{"formula": "Ir6Rh6Ti3Al", "sg": "Fmm2, #42", "xc": "r2SCAN", "average distance d_avg from Ti to the 12 nearest atoms [angstrom]": 2.711}